| Formula | Symmetry | System | Theory | Density of states within about 0.2 eV of the Fermi level [states/eV per atom] |
|---|---|---|---|---|
| ZrTi4N5 | #71 | at 6 GPa | r2SCAN+rVV10 | 0.376 |